Simulation summary

Within rev-vdW-DF2, monoclinic ZrSnTe4 (P2/m) is found to have a DOS within ~0.2 eV of EF of 0.497 states/eV per atom.
The (100) surface plane of tetragonal LaScGe (I4/mmm) (8.6-Å-thick slab) was studied in r²SCAN, where its DOS within ~0.2 eV of EF equals 1.340 states/eV per atom.